Simulation summary

When monoclinic Cu2 S1 Se1 Sn1 Te1 (P2_1) is calculated with DFT-LDA (remark: doubtful: it includes the strain energy of another functional's geometry), the enthalpy of mixing ΔH$_{mix}$ from the Cmc21 end members Cu$_{2}$SnSSe$_{2}$ and Cu$_{2}$SnSTe$_{2}$ is 3.643 meV/atom.